Calculated properties

## Ba2ZrFeO6 (Fm-3m), lanthanum dopant on a barium site (La_Ba), 1 out of 6
vdW-DF-C09 results
remark: doubtful: it includes the strain energy of another functional's geometry
ΔE_sub: -1.61 eV

## PdPtSb2 (P-3m1), tin dopant on an antimony site (Sn_Sb), 1 out of 18
WC results
remark: doubtful: it includes the strain energy of another functional's geometry
ΔE_sub: -0.34 eV

## Ga3Al3PSb5 (Pmm2), tellurium dopant on an antimony site (Te_Sb) (site 4 of 5), 1 out of 10
mBEEF results
remark: doubtful: it includes the strain energy of another functional's geometry
ΔE_sub: 0.47 eV

## Mg2ScNbO6 (R3), Cl substituting for O (site 1 of 2), 1 in 24
r2SCAN results
ΔE_sub: 4.45 eV